Calculated properties

formula	space group	functional	result
ordered MoSe$_{1.5}$S$_{0.5}$	P-6m2	r2SCAN+rVV10	elastic constant (C11) 197 GPa; elastic constant (C12) 48.9 GPa; elastic constant (C13) 11.2 GPa; elastic constant (C33) 48.3 GPa; elastic constant (C44) 15.5 GPa
NiRhSn$_{2}$	P-3m1	r2SCAN	formation energy -0.34 eV per atom
C$_{8}$H$_{18}$Br$_{4}$Si$_{2}$	P-1	r2SCAN + spin-orbit coupling	valence spin splitting 0.00 meV; valence spin splitting coefficient α 0.00 eV Å; conduction spin splitting 0.00 meV; conduction spin splitting coefficient α 0.00 eV Å
Ba$_{2}$MgAu$_{3}$In$_{4}$	P-4m2	r2SCAN	field gradient Vzz (Ba) 4.90 ×10²¹ V/m²; field gradient's asymmetry (Ba) 0.12; quadrupole coupling size (Ba) 27.9 MHz; highest NQR line (Ba) 14.0 MHz; field gradient Vzz (Mg) -0.80 ×10²¹ V/m²; field gradient's asymmetry (Mg) 0.00
Ni$_{2}$CuGa	Pmmn	r2SCAN	unscreened plasma energy of free electrons 5.95 eV; least unscreened plasma energy over polarisations 5.07 eV; lowest plasmon 14.61 eV; plasmonic quality −ε1/ε2 at 633 nm 0.40; sunlight absorbed by an opaque piece 37 %; daylight through a 10 nm film 32 %
Rb$_{2}$CaMnBr$_{6}$	R-3	r2SCAN+U+rVV10	largest spin moment within a sphere 4.55 μB
C$_{6}$H$_{9}$ClCuN$_{2}$O$_{4}$	P-1	r2SCAN+rVV10 shifted to the HSE06 gap	onset of direct absorption at 1 per μm 3.75 eV; calculated onset above band gap 0.00 eV; onset of direct absorption at 10 per μm 4.57 eV; direct absorption at 589 nm 0.00 per μm; efficiency of an ideal solar cell 0.5 μm thick by direct absorption 0.3 %
Ag$_{2}$InAl$_{2}$	P4/mbm	r2SCAN	states at the Fermi level per eV per atom of its element (Ag 4d) 0.050; states at the Fermi level per eV per atom of its element (In 5s) 0.11; states at the Fermi level per eV per atom of its element (In 5p) 0.32; states at the Fermi level per eV per atom of its element (Al 3p) 0.26
MgCuAs$_{2}$	Fmmm	r2SCAN	unscreened plasma energy of free electrons 4.34 eV; least unscreened plasma energy over polarisations 2.46 eV; lowest plasmon 16.62 eV; plasmonic quality −ε1/ε2 at 633 nm 0.44; sunlight absorbed by an opaque piece 45 %; daylight through a 10 nm film 53 %
ZnAu$_{2}$O$_{4}$	I4$_{1}$/amd	r2SCAN	bulk modulus 86 GPa
BaSrCa$_{2}$Ag$_{4}$	R-3m	r2SCAN	quadrupole coupling size (Sr) 4.00 MHz; highest NQR line (Sr) 0.667 MHz; field gradient Vzz (Ca) 0.14 ×10²¹ V/m²; field gradient's asymmetry (Ca) 0.00; quadrupole coupling size (Ca) 0.142 MHz; highest NQR line (Ca) 0.030 MHz
Ca2Sc3Bi4	P21/c	r2SCAN+rVV10	mean Bader basin volume (Ca) 15.3 Å³; mean Bader basin volume (Sc) 13.5 Å³; mean Bader basin volume (Bi) 43.9 Å³
BaRhSi2	Cmcm	r2SCAN	colour CIELAB (L*) 68; colour CIELAB (a*) 5; colour CIELAB (b*) 0.00; colour CIELAB (C*) 5
MgVO(AsO$_{4}$)	P2$_{1}$2$_{1}$2$_{1}$	r2SCAN shifted to the HSE06 gap	onset of direct absorption at 1 per μm 3.14 eV; calculated onset above band gap 0.03 eV; onset of direct absorption at 10 per μm 5.87 eV; direct absorption at 589 nm 0.00 per μm; efficiency of an ideal solar cell 0.5 μm thick by direct absorption 1.8 %
ZrNi$_{4}$In	F-43m	r2SCAN	interband ε2 (0.5 eV) 113; interband ε2 (0.75 eV) 51; interband ε2 (1 eV) 39; interband ε2 (1.25 eV) 39; interband ε2 (1.5 eV) 30; interband ε2 (2 eV) 16
wurtzite AlSb	P63mc	r2SCAN+rVV10	quadrupole coupling size (Sb) 19.3 MHz; highest NQR line (Sb) 5.78 MHz